## L11 PtCu (space group No. 166), (10-10) plane strained biaxially by +1.6%
r2SCAN results
DOS within ~0.2 eV of EF: 0.392 states/eV per atom
average Fermi velocity: 8.042 10⁵ m/s
energy relative to the unstrained structure: 7.145 meV per atom
mean biaxial stress (tension positive): 5.270 GPa

## Fe6GaTl (space group P4/mmm), +1.5% biaxial strain in the (001) plane, other dimensions held
PBEsol results
DOS within ~0.2 eV of EF: 0.465 states/eV per atom
spin polarisation near the Fermi level: -52.34 %
largest atomic spin magnetic moment: 2.473 μB
magnetocrystalline anisotropy energy (MAE, easy axis positive): 0.054 meV per atom
MAE density (easy axis if positive): 0.671 MJ/m³
orbital magnetic moment μL of the most magnetic species: 0.067 μB

## Ag3In (space group No. 139), under uniaxial strain of +0.8% in the [001] direction
BLYP results
DOS within ~0.2 eV of EF: 0.313 states/eV per atom
average Fermi velocity: 11.77 10⁵ m/s
energy relative to the unstrained structure: 0.127 meV per atom
stress along the uniaxial loading direction (positive for tension): 0.167 GPa

## MoPd4 (space group No. 87)
LDA (VWN) results
DOS within ~0.2 eV of EF: 0.838 states/eV per atom

## NiTa2Se6 (space group No. 12), under 2 GPa pressure
HISS results
DOS within ~0.2 eV of EF: 0.130 states/eV per atom

## 4H-Ag (space group No. 194), under uniaxial strain of -1% in the [0001] direction
revTPSS results
DOS within ~0.2 eV of EF: 0.270 states/eV per atom
average Fermi velocity: 13.63 10⁵ m/s

## CoRhAl4 (space group No. 65)
mBEEF results
DOS within ~0.2 eV of EF: 0.399 states/eV per atom

## SrPt2Zn3 (space group No. 191)
r2SCAN results
DOS within ~0.2 eV of EF: 0.387 states/eV per atom